At the r2SCAN+rVV10 level, the (110) facet of Cd4TeS3 (space group Pmn2_1, orthorhombic) shows a surface energy of 0.46 J/m².
At the AFQMC on cohesion (with the RPA's size correction) level, Cs2SiCl6 (space group Fm-3m, cubic) shows an atomisation energy per atom calculated with AFQMC of 3.466 eV atom⁻¹ and a fraction of the cohesive energy due to electron correlation of 34 %.